Computed values

ωB97M-V on a saddle from the learned potential OrbMol-v2 predicts that the gas-phase oxidative addition MoCp(CO)(NO) + H2 → MoH2Cp(CO)(NO) (remark: not checked against measurements; DFT didn't confirm this saddle) has a saddle-point electronic energy relative to the reactant asymptote on the singlet PES (step 1 of 2) of -3.2 kJ mol⁻¹ and a saddle-point electronic energy relative to the reactant asymptote on the singlet PES (step 2 of 2) of -111.6 kJ mol⁻¹.
PW6B95-D3(BJ) on a saddle from the learned potential OrbMol-v2 predicts that the gas-phase ligand exchange Cu(P(CH3)3)Cp + AlH3 → CuH(P(CH3)3) + AlH2Cp (remark: not checked against measurements; DFT didn't confirm this saddle) has a saddle-point electronic energy relative to the reactant asymptote on the singlet PES (step 1 of 2) of -76.5 kJ mol⁻¹.
ωB97M-V on a saddle from the learned potential OrbMol-v2 predicts that the gas-phase oxidative addition Ru(C2H5)Cp(CO) + H2 → RuH2(C2H5)Cp(CO) (remark: not checked against measurements; DFT didn't confirm this saddle) has a saddle-point electronic energy relative to the reactant asymptote on the singlet PES (step 2 of 2) of -52.4 kJ mol⁻¹.
PBE0-D3(BJ) on a saddle from the learned potential OrbMol-v2 gives the gas-phase insertion TiI4 + SiCl2 → Ti(SiCl2I)I3 (remark: not checked against measurements; DFT didn't confirm this saddle) a saddle-point electronic energy relative to the reactant asymptote on the singlet PES (step 1 of 2) of -36.9 kJ mol⁻¹ and a saddle-point electronic energy relative to the reactant asymptote on the singlet PES (step 2 of 2) of -96.7 kJ mol⁻¹.